Computed values

When EuRe2B6 (Immm) is calculated with PBE, the B_0 is 246 GPa.

When tetragonal SrPbV2O6 (I4mm, no. 107) is calculated with r2SCAN+U, the B_0 is 61 GPa.

Experiment gives YAl2 (Fd-3m) a bulk modulus of 80 GPa. We ran r2SCAN on C15 yttrium dialuminide and found that its B_0 is 86 GPa.

We ran r2SCAN+rVV10 on hexagonal LaAuSb (P63/mmc, no. 194) and found that its B_0 is 74 GPa.

We ran r2SCAN on trigonal LiCrS2 (P-3m1, no. 164) and found that its B_0 is 66 GPa.

We ran r2SCAN+rVV10 on orthorhombic CsBiO2 (Pbcm, no. 57) and found that its B_0 is 18 GPa.

When GdGa2 (P42/mmc) is calculated with r2SCAN, the B_0 is 82 GPa.

We ran r2SCAN on monoclinic CrNi3B4 (Pm, no. 6) and found that its B_0 is 278 GPa.

We ran r2SCAN on cubic Ba2InTaO6 (barium indium tantalate) (Fm-3m, no. 225) and found that its B_0 is 160 GPa.

When cubic ordered EuMg0.5Zn0.5 (Fm-3m, no. 225) is calculated with PBE, the B_0 is 27 GPa.

We ran r2SCAN+rVV10 on Cs2AgCuF8 (Immm) and found that its B_0 is 28 GPa.

We ran r2SCAN on Gd2GaAl3 (R-3m) and found that its B_0 is 82 GPa.

We ran r2SCAN+rVV10 on orthorhombic NaAg3O2 (Ibam, no. 72) and found that its B_0 is 75 GPa.

When MnRhIr2Si2 (Pmn21) is calculated with r2SCAN, the B_0 is 214 GPa.

When tetragonal YRe4B4 (P42/n, no. 86) is calculated with PBE, the B_0 is 257 GPa.

When tetragonal LaIrPH (P4/nmm, no. 129) is calculated with r2SCAN, the B_0 is 114 GPa.